{"compound": "Zr8SnSi7", "space_group": "P-1", "system": "compare: mixture", "method": "LDA", "LDA equilibrium volume [A^3/atom]": 17.57, "E_f (LDA) [eV/atom]": -0.928}
{"compound": "Sn16In31PdSe16", "space_group": "No. 3", "method": "r²SCAN+rVV10", "ρ_calc [g/cc]": 5.52, "energy relative to the most stable decomposition products [meV atom⁻¹]": 91, "E_coh per atom [eV/atom]": 3.16, "density of states at the Fermi energy [per eV per atom]": 0.07}